DFT results

Na3As-type lithium phosphide was studied in GGA-PBEsol, where its hole effective mass (harmonic mean over directions) equals 0.654 m0, its VRH shear modulus G equals 35.92 GPa, its polycrystalline Young's modulus (Hill) equals 83.69 GPa, its second-order elastic constant C<sub>11</sub> equals 103.6 GPa and its second-order elastic constant C<sub>12</sub> equals 22.58 GPa. Within GGA-PBEsol, CsY<sub>2</sub>TlS<sub>4</sub> (space group P-6m2) is found to have a hole effective mass (harmonic mean over directions) of 0.664 m0, a VRH shear modulus G of 27.01 GPa, a polycrystalline Young's modulus (Hill) of 68.31 GPa, a second-order elastic constant C<sub>11</sub> of 83.34 GPa and a second-order elastic constant C<sub>12</sub> of 29.65 GPa. Within r²SCAN+rVV10, YSO (space group Cmce) is found to have a hole effective mass (harmonic mean over directions) of 0.600 m0. Within r²SCAN, Ga<sub>2</sub>Al<sub>3</sub>N<sub>5</sub> (space group R3m) is found to have a hole effective mass (harmonic mean over directions) of 0.591 m0. Within r²SCAN+D3(BJ), Y<sub>3</sub>Lu<sub>3</sub>WO<sub>12</sub> (space group R3) (remark: doubtful) is found to have a hole effective mass (harmonic mean over directions) of 2.312 m0. RbSnSb (space group P3m1) was studied in GGA-PBEsol (remark: doubtful: the gap is so narrow that the bands may be inverted), where its hole effective mass (harmonic mean over directions) equals 0.195 m0. HfTiZr<sub>2</sub>S<sub>2</sub>Se<sub>6</sub> (space group P1) was studied in r²SCAN+D3(BJ), where its hole effective mass (harmonic mean over directions) equals 0.284 m0, its VRH shear modulus G equals 25.09 GPa, its polycrystalline Young's modulus (Hill) equals 61.07 GPa, its maximum zone-centre vibrational frequency of the computational cell equals 314.9 cm⁻¹, its mixing energy relative to HfZrSSe<sub>3</sub> and TiZrSSe<sub>3</sub> in the Cm structure equals 3.844 meV per atom and its Poisson's ratio from the Hill-averaged bulk and shear moduli equals 0.217. Within r²SCAN, Ga<sub>2</sub>AlBAs<sub>4</sub> (space group P3m1) (remark: doubtful: the gap is so narrow that the bands may be inverted) is found to have a hole effective mass (harmonic mean over directions) of 0.153 m0. RbKTl<sub>2</sub>Cu<sub>4</sub>Te<sub>4</sub> (space group C2/m) was studied in GGA-PBEsol, where its hole effective mass (harmonic mean over directions) equals 0.350 m0, its VRH shear modulus G equals 18.47 GPa, its polycrystalline Young's modulus (Hill) equals 47.40 GPa, its Poisson's ratio from the Hill-averaged bulk and shear moduli equals 0.283 and its v<sub>L</sub> (polycrystal) equals 3.067 km/s. Within GGA-PBEsol, La<sub>3</sub>YIn<sub>4</sub>S<sub>12</sub> (space group Pm) is found to have a hole effective mass (harmonic mean over directions) of 0.535 m0, a VRH shear modulus G of 24.18 GPa, a polycrystalline Young's modulus (Hill) of 65.11 GPa, a maximum zone-centre vibrational frequency of the computational cell of 319.0 cm⁻¹, a Poisson's ratio from the Hill-averaged bulk and shear moduli of 0.346 and a v<sub>L</sub> (polycrystal) of 4.537 km/s. Within r²SCAN, BeHg<sub>4</sub>S<sub>5</sub> (space group I-4) is found to have a hole effective mass (harmonic mean over directions) of 0.227 m0. BeZn5S6 (space group P3m1) was studied in GGA-PBEsol, where its hole effective mass (harmonic mean over directions) equals 0.478 m0, its VRH shear modulus G equals 36.27 GPa, its polycrystalline Young's modulus (Hill) equals 94.64 GPa, its second-order elastic constant C<sub>11</sub> equals 128.5 GPa and its second-order elastic constant C<sub>12</sub> equals 59.03 GPa. Within mBJ, Be<sub>2</sub>Sn<sub>2</sub>P<sub>3</sub>As (space group C2) is found to have a hole effective mass (harmonic mean over directions) of 0.275 m0. Within r²SCAN+D3(BJ), Ba2CaSrNb2O9 (space group P-3m1) (remark: doubtful) is found to have a hole effective mass (harmonic mean over directions) of 1.864 m0. Within GGA-PBEsol, In<sub>3</sub>Ga<sub>2</sub>P<sub>5</sub> (space group R3m) is found to have a hole effective mass (harmonic mean over directions) of 0.152 m0, a VRH shear modulus G of 37.76 GPa, a polycrystalline Young's modulus (Hill) of 96.39 GPa, a second-order elastic constant C<sub>11</sub> of 126.7 GPa and a second-order elastic constant C<sub>12</sub> of 45.16 GPa. Within r²SCAN, MgCd2Zn2Te5 (space group I-4m2) is found to have a hole effective mass (harmonic mean over directions) of 0.284 m0.